crystal	symmetry	method	result
Li3YP2	P-3m1	MS2	formation energy per atom -1.12 eV atom⁻¹
Y3Au3Ag3Al2Ga	Imm2, no. 44	DFT (PBEsol)	mean density of states in a window of roughly ±0.4 eV centred on E_F 0.377 states/eV per atom